Computed values

HfO4Zr in Pc, #7, pair made of a vacancy on the oxygen sublattice and an yttrium atom occupying a zirconium lattice site (VO–YZr), polar orthorhombic phase, Hf and Zr in alternate (001) planes, charge +2, spin 1/2, on the O site with 1 Hf and 2 Zr at a mean 2.11 Å, about C1 symmetry, nucleus: Zr with 7 O at 2.02 to 2.27 Å, 3.07 Å from the atom with the most spin; DD-PBE0 on HSE06 geometries; quadrupole interaction constant eQV_zz/h for zirconium-91 -21.7 MHz; spin density integrated over the atom's Voronoi cell -0.007 electrons
monoclinic O2Zr in P2_1/c, #14, pair made of a scandium atom occupying a zirconium lattice site and a germanium atom occupying a zirconium lattice site (ScZr–GeZr), charge 0, spin 1/2, about C1 symmetry, nucleus: Zr with 7 O at 2.04 to 2.29 Å, 6.73 Å from the atom with the most spin; PBEsol on HSE06 geometries (remark: a lower, rearranged state exists); quadrupole interaction constant eQV_zz/h for zirconium-91 -24.0 MHz; spin density integrated over the atom's Voronoi cell 0.001 electrons